DFT results

formula	case	method	remark	result
melt-quenched amorphous InGaZnO₄ (quench rate 3 K/ps)	O atom (bonded to 1 In, 1 Ga and 1 Zn; 3.30 Å from the defect) at an O vacancy with one H 2.1 Å away (charge -1; as H on metal; the missing O was bonded to 2 In, 1 Ga and 1 Zn; the metals nearest to the vacant site are In at 1.3 Å, In at 2.1 Å, Ga at 2.3 Å, Zn at 2.7 Å and Ga at 3.4 Å)	r²SCAN	such values missed their lab check; a learned potential made the glass; metals trap two of the electrons, and in HSE06 such forms are almost never as stable as charge +1	¹⁷O quadrupolar coupling constant C_Q 4.40 MHz; asymmetry parameter of the nuclear quadrupole interaction 0.22
amorphous In-Ga-O with In:Ga = 1:2	O atom (bonded to 2 In and 2 Ga at 1.93 to 2.24 Å), melt-quench model no. 5, without defects	LAK on r2SCAN geometries	such values missed their lab check; a learned potential made the glass	¹⁷O quadrupolar coupling constant C_Q 1.32 MHz